DFT results

1. reaction Ni(CH3NC(CH3)NCH2)(Me-amd)* → Ni(Me-amd)* + CH3NC(CH3)NCH2* on Al/Ni-terminated NiAl(110), Me-amd: N,N'-dimethylacetamidinate: harmonic transition-state theory on RPBE//rev-vdW-DF2 log₁₀ of the forward rate constant kf (s⁻¹) at 200 °C 12.7, log₁₀ of the forward rate constant kf (s⁻¹) at 300 °C 12.9, log₁₀ of the forward rate constant kf (s⁻¹) at 400 °C 13.0, log10 of the reverse rate coefficient in s⁻¹ per surface site at 300 °C, for unit coverages of the reacting species 4.3
2. threefold-coordinated Si atom with one dangling bond and three N neighbours, near the interface between Si3N4 and the polar faces of GaN, a-Si3N4/GaN(000-1) N-face, interface 2, 5.1 Å into the a-Si3N4: HSE06 hybrid DFT (remark: one site in one model) net spin moment, q = 0 1 Bohr magnetons, nearest-neighbor distance of the Si atom, to N, charge state 0 1.698 Å, net atomic charge on the Si atom from IAO population analysis, charge state 0 1.09 e, largest atomic Hirshfeld spin population, on Si, charge state 0 0.57 Bohr magnetons
3. 2×1-reconstructed Ge(001), otherwise H-terminated, reaction GeH2(g) → GeH2* (addition to dangling bonds; the Ge atom bridges the two sites) at the two atoms of one dimer (bare Ge and bare Ge), cell cross-section 2.56 nm² parallel to the surface: r²SCAN+rVV10 (remark: not checked against measurements) E_rxn (product vs. separated reactants) -2.72 eV
4. amorphous InGaZnO4, O atom (of a hydroxyl; neighbours Ga at 1.89 Å (which has 4 O), In at 2.25 Å (6 O); H at 0.984 Å; 0.98 Å from the defect) at interstitial H (charge -1; as a hydroxyl; nearest metals Ga at 2.5 Å, In at 2.7 Å, In at 2.9 Å, In at 2.9 Å and Zn at 3.0 Å): r²SCAN ΔSCF (remark: a learned potential made the glass; it may ionize in a larger cell; metals trap two of the electrons, and in HSE06 such forms are almost never as stable as charge +1; includes a lasting rearrangement of the glass; without the cell's charged background, about 0.2 eV higher per unit of positive charge) O 1s core-level binding energy shift relative to the O average in the defect-free film 1.11 eV